According to r2SCAN, a (310)-oriented surface of spinel Lu<sub>2</sub>MgS<sub>4</sub> has a specific surface energy of 0.84 J m⁻². At the r2SCAN level, a (101)-oriented surface of tetragonal Cu<sub>2</sub>MgSnSe<sub>4</sub> [I-4] shows a specific surface energy of 0.44 J m⁻². At the r2SCAN level, the (131) surface of Ca2AuZn5 [Cmcm] shows a specific surface energy of 0.94 J m⁻². According to r2SCAN, a (20-3)-oriented surface of monoclinic Ti<sub>4</sub>Zn<sub>2</sub>O [C2/m] has a specific surface energy of 1.84 J m⁻². According to r2SCAN+rVV10, an Ag2HgSnTe4(001) slab [I-42m] has a specific surface energy of 0.31 J m⁻². At the r2SCAN level, a (111)-oriented surface of MgCu2-type BaPt<sub>2</sub> shows a specific surface energy of 0.90 J m⁻². At the r2SCAN+rVV10 level, a (211)-oriented surface of tetragonal AgHg<sub>2</sub>BS<sub>4</sub> [I-4] shows a specific surface energy of 0.44 J m⁻². According to r2SCAN, a (121)-oriented surface of tetragonal Cu<sub>5</sub>Au<sub>4</sub>Al [P4/m] has a specific surface energy of 1.16 J m⁻². At the PBEsol level, the (110) surface of Sr4Ir6O19 [I23] shows a specific surface energy of 1.21 J m⁻². At the r2SCAN level, a (21-30)-oriented surface of hexagonal Hf<sub>2</sub>Fe<sub>3</sub>Si [P6<sub>3</sub>/mmc] shows a specific surface energy of 2.65 J m⁻². At the r2SCAN level, a (101)-oriented surface of tetragonal Ti<sub>4</sub>WIr<sub>3</sub> [I4/mmm] shows a specific surface energy of 2.68 J m⁻². At the r2SCAN+rVV10 level, the (102) surface of defect chalcopyrite HgAl2Se4 [I-4] shows a specific surface energy of 0.65 J m⁻². According to r2SCAN, the (010) facet of K8Ag8Bi7RhCl40 [P-1] has a specific surface energy of 0.19 J m⁻². According to r2SCAN, a (211)-oriented surface of orthorhombic HfVTc [Imma] has a specific surface energy of 2.85 J m⁻². According to r2SCAN+rVV10, a (10-11)-oriented surface of rhombohedral Rh<sub>3</sub>AsSe<sub>7</sub> [R3] has a specific surface energy of 1.00 J m⁻². At the r2SCAN level, the (01-11) surface of FeCo2 [P-3m1] shows a specific surface energy of 2.53 J m⁻². At the r2SCAN level, a (21-31)-oriented surface of rhombohedral Zr<sub>2</sub>Nb<sub>3</sub>Re [R-3m] shows a specific surface energy of 2.51 J m⁻². At the r2SCAN level, the (112) surface of ScSbO3 [Pmmn] (remark: perhaps lowered by a distortion) shows a specific surface energy of 0.14 J m⁻². According to r2SCAN, a (10-17)-oriented surface of rhombohedral CrB<sub>2</sub> [R-3m] has a specific surface energy of 2.77 J m⁻². According to r2SCAN, the (11-20) surface of Sr24Hf5ZrO36 [P-3] has a specific surface energy of 0.86 J m⁻². According to r2SCAN, a (101)-oriented surface of tetragonal NaNdO<sub>2</sub> [I4<sub>1</sub>/amd] has a specific surface energy of 0.77 J m⁻². According to r2SCAN, a (101)-oriented surface of monoclinic Tb<sub>2</sub>Ir<sub>2</sub>Ga [C2/c] has a specific surface energy of 1.30 J m⁻². According to r2SCAN, a (11-22)-oriented surface of hexagonal Sc<sub>2</sub>Fe<sub>3</sub>Al [P6<sub>3</sub>/mmc] has a specific surface energy of 1.86 J m⁻². At the r2SCAN level, the (001) surface of YRu2Si2 [I4/mmm] shows a specific surface energy of 1.63 J m⁻². According to r2SCAN, a (11-1)-oriented surface of triclinic Ba<sub>8</sub>Sr<sub>7</sub>RuO<sub>2</sub>(O<sub>2</sub>)<sub>15</sub> [P1] has a specific surface energy of 0.38 J m⁻². According to r2SCAN+rVV10, a (010)-oriented surface of monoclinic Ga<sub>7</sub>SbSe<sub>20</sub> [Cm] (remark: perhaps lowered by a distortion) has a specific surface energy of 0.35 J m⁻². At the r2SCAN level, a (4-3-11)-oriented surface of rhombohedral MgAg<sub>6</sub>Zn<sub>6</sub> [R-3] shows a specific surface energy of 0.96 J m⁻². At the r2SCAN level, a (011)-oriented surface of monoclinic LiSm<sub>2</sub>IrO<sub>6</sub> [P2<sub>1</sub>/c] shows a specific surface energy of 1.14 J m⁻². According to r2SCAN, a (21-30)-oriented surface of hexagonal Zr<sub>5</sub>Sn<sub>3</sub>P [P6<sub>3</sub>/mcm] has a specific surface energy of 1.68 J m⁻². At the r2SCAN+rVV10 level, a (031)-oriented surface of monoclinic C<sub>4</sub>H<sub>4</sub>N<sub>2</sub>S<sub>2</sub> [P2<sub>1</sub>/c] shows a specific surface energy of 0.23 J m⁻². At the r2SCAN level, the (40-3) surface of Fe8Co2Ga [C2/m] shows a specific surface energy of 2.41 J m⁻². According to r2SCAN, a (01-15)-oriented surface of rhombohedral Co<sub>2</sub>Pd<sub>3</sub> [R-3m] has a specific surface energy of 1.44 J m⁻².